Crystal & Space group & System & Functional & Seebeck coefficient at 300 K (doping 1e+18 per cm³) [μV/K] & Seebeck coefficient at 300 K (doping 1e+19 per cm³) [μV/K] & Seebeck coefficient at 300 K (doping 1e+20 per cm³) [μV/K] \\
\hline
orthorhombic MgZnSe$_{2}$ & Pna2$_{1}$ & electrons as charge carriers & r2SCAN + SOC & -277 & -109 & -28 \\